Q: What does HSEsol give for the (101) surface of TiLaSb2 (space group P4/nmm, no. 129) (d_slab = 11.9 Å) (remark: doubtful: it includes the strain energy of another functional's geometry)?
A: The E_surf is 1.08 J/m².